Computed values

When a C_La center in hexagonal La2O3 (P-3m1) (net spin 1 μB at charge 0 and 0 μB at charge -1, in a metastable form at charge 0) is calculated with DD-r2SCAN (remark: it has rearranged away from the named sites; one charge is never the lowest (negative U); one vibration describes it poorly; the host also self-traps holes; such values missed their lab check), the emission width at 0 K (hole capture at charge -1) is 0.58 eV.

When the Va_O-S_O associate in theta-Al2O3 (in the lowest form on its migration path) is calculated with r²SCAN (remark: not checked against measurements), the lowest principal value of the elastic dipole (positive if it expands the crystal) (charge 0) is 6.4 eV, the middle principal value of the elastic dipole (positive if it expands the crystal) (charge 0) is 7.0 eV and the highest principal value of the elastic dipole (positive if it expands the crystal) (charge 0) is 20.6 eV.

We ran DD-RSH-CAM on a F_i center in monoclinic BiSbTe3 (P2/m) (an ordered alloy) (remark: an unsure finite-size correction; a lower state may be missing; spin-orbit coupling matters here, and is left out; a charge may not be stable; this method missed its lab check) and found that its transition level above valence band (+1/-1) is 0.01 eV and its transition level below conduction band (+1/-1) is 0.46 eV.

When an isolated [100] wire in vacuum, 1.29 nm in diameter, of tetragonal Al3Ti (I4/mmm) (D022 structure, 32 atoms per repeat, as Al24Ti8) is calculated with r²SCAN (remark: not checked against measurements; magnetic here, unlike the bulk, perhaps spuriously), the excess energy over the bulk crystal (0 K) is 0.629 eV/atom and the excess energy per nominal surface area (0 K) is 2.08 J/m².

When the reaction SiCl3CH3(g) → SiCl2CH3* + Cl* (dissociative adsorption; SiCl2CH3 goes to the C atom and Cl to the Si atom) at two bonded surface atoms (bare Si and bare C) on otherwise H-covered 4H-SiC(11-20) (1.07 nm² cell) is calculated with r2SCAN+rVV10 (remark: charges from the smooth valence density), the Bader charge of the reacting C atom at the transition state is -2.57 e and the Bader charge of the reacting Cl atom at the transition state is -0.76 e.

We ran harmonic transition-state theory on rev-vdW-DF2 on iodine transfer from adsorbed SiHI to the Si-terminated HfSi(210) surface (b < c < a setting) to form adsorbed SiH (remark: this method missed its lab check on barriers) and found that its log10 of the forward rate constant in s⁻¹ (200 °C) is 11.3, its log10 of the forward rate constant in s⁻¹ (300 °C) is 11.6, its log10 of the forward rate constant in s⁻¹ (400 °C) is 11.7 and its log10 of the backward rate constant in s⁻¹ (300 °C, per site at unit coverages) is 11.7.

When aqueous Si-N scission with H2PO4⁻ as the etching species (Si(CH2SiH3)(OH)2-NHSiH3 cluster for SiCN) (3 further explicit waters, etchant at 1 mol/L, associative path) is calculated with ωB97M-V/SMD//B3LYP-D4 (remark: this method missed its lab check), the Gibbs energy of the reactant complex relative to the separated reactants (25 °C) is 14.1 kJ/mol, the Gibbs energy of the first transition state relative to the separated reactants (Si-O forms, 25 °C) is 63.4 kJ/mol, the Gibbs energy of the intermediate relative to the separated reactants (adduct, 25 °C) is 8.0 kJ/mol and the Gibbs energy of the product complex relative to the separated reactants (25 °C) is -30.9 kJ/mol.

We ran PBE0-D3(BJ) on r2SCAN+rVV10 geometries on the reaction La-O + H2 → La-H + H-O of one molecule with one La-O bond in LaAlO3 glass (at one 2.68 Å bond picked as typical, with the attacked La bonded to 6 O, and the leaving O to 1 Al and 3 La at angles of 92°, 100° and 141° to the bond) (remark: a learned potential made the glass) and found that its calculated gap of the cell at Γ (before the molecule comes) is 5.87 eV and its calculated gap of the cell at Γ (with the molecule beside it, before it reacts) is 5.83 eV.